DFT results

DFT-r2SCAN run on 4H-carborundum, B-C pair (B_C–C_i), 4H polytype, charge -1, Cs symmetry, local vibrational mode: the 3rd highest of 3 found about its light atoms, in a phonon gap (remark: its lab check passed, but had no case like this) finished: harmonic frequency ω = 650 cm⁻¹, ω_harm (¹²C → ¹³C at the defect's C) = 643 cm⁻¹